DFT results

Within GGA-PBE, tetragonal KO2 is found to have a spin moment of oxygen of 0.32 μ_B.